Computed values

When the silicon atom jump along Si(0)-Si(III)-O at the interface between Si(111) and SiO<sub>2</sub> (model A, entry 10, with Si-Si distance 2.34 Å and Si-O-Si angle 131°) is calculated with PET-MAD (a learned potential), the form. energy w.r.t. the atom in c-Si is 3.79 eV and the E<sub>final</sub> − E<sub>initial</sub> for the jump is 0.155 eV.
We ran PET-MAD (a learned potential) on Ge hopping along Ge(for Si¹⁺)-O-Si³⁺ at a Si(110)/SiO2 interface, model G (across 28: Si-O-Si 150°) at -9.0% strain and found that its form. energy w.r.t. the atom in c-Si is 3.59 eV and its E<sub>final</sub> − E<sub>initial</sub> for the jump is 1.80 eV.
When carbon diffusion via O-Si⁴⁺-O around site 1 in amorphous SiO<sub>2</sub> model A (Si-O-Si bond angles of 119° and 138°) is calculated with PET-MAD (a learned potential), the form. energy w.r.t. the atom in c-Si is 3.88 eV and the E<sub>final</sub> − E<sub>initial</sub> for the jump is 0.813 eV.